Calculated properties

DFT-PBEsol run on cubic Cd3 O4 Sr1 (Pm-3m, no. 221) (remark: doubtful) finished: density of electronic states g(E) within roughly 0.2 eV on either side of the Fermi level = 0.032 states/eV per atom
DFT-r2SCAN run on CaAs2O6 (P-31m) finished: theoretical E_g = 4.39 eV
DFT-PBEsol run on monoclinic Al3 Ga3 N5 P1 (Cm, no. 8), biaxial ε_∥ = +1.5%, (001) plane finished: d_max from Al to its first coordination shell = 1.935 Å, (001) out-of-plane strain = -1.208 %
DFT-PBE run on rhombohedral ordered Sn0.5Ge0.25Si0.25 (R3m, no. 160) finished: density of electronic states g(E) within roughly 0.2 eV on either side of the Fermi level = 0.192 states/eV per atom, average electron speed at the Fermi level = 4.931 10⁵ m/s